Simulation summary

We ran r2SCAN meta-GGA on cubic CsK₃Na₄Se₄ in P4̄3m, cubic and found that its harmonic mean of the directional hole effective masses is 3.376 m_e and its highest Γ-point phonon frequency of the simulation cell is 173.7 cm-1.
We ran DFT (PBE) on triclinic SSe₇Si₃Sn in P1, triclinic (remark: doubtful) and found that its harmonic mean of the directional hole effective masses is 1.273 m_e.
When CaZrO3 in I4/mcm is calculated with r2SCAN meta-GGA (remark: doubtful), the harmonic mean of the directional hole effective masses is 0.855 m_e.
We ran r2SCAN meta-GGA on monoclinic GeSSe₅Sn₂ in Cm, monoclinic and found that its harmonic mean of the directional hole effective masses is 0.821 m_e.
We ran DFT (PBE) on β-N₄Sn₃ (remark: doubtful: the gap is so narrow that the bands may be inverted) and found that its harmonic mean of the directional hole effective masses is 3.079 m_e.
We ran DFT (PBEsol) on rhombohedral AlInO₆Sc₂ in R3, rhombohedral and found that its harmonic mean of the directional hole effective masses is 1.601 m_e, its G_Hill is 81.58 GPa, its Young's modulus (Voigt–Reuss–Hill average) is 214.1 GPa, its highest Γ-point phonon frequency of the simulation cell is 644.4 cm-1, its mixing enthalpy with respect to R3c ScInO₃ and R3c ScAlO₃ is 23.80 meV atom⁻¹ and its ν (Hill average) is 0.312.
When a sheet of Bi3SbTe6 in Cm (2 layers) is calculated with rVV10, the harmonic mean of the directional hole effective masses is 0.242 m_e.
We ran r²SCAN+D4 on monoclinic ordered Sb₂S₁.₅Te₁.₅ in Cm, monoclinic and found that its harmonic mean of the directional hole effective masses is 0.134 m_e.